Computed values

monoclinic LiSrGaN$_{2}$ in P2$_{1}$/c, #14 | DD-RSH-CAM with spin-orbit coupling | theoretical energy band gap: 3.47 eV
aluminium antimonide (AlSb) | HSEsol | theoretical energy band gap: 1.68 eV; vs experiment: band gap 1.6 eV (sphalerite, 298 K)
rhombohedral InGaSeS in R3m, #160 | hybrid DFT (HSE06) | theoretical energy band gap: 1.71 eV
hexagonal Mo$_{13}$N$_{24}$ in P-6m2, #187 | DFT (r2SCAN) | theoretical energy band gap: 0.00 eV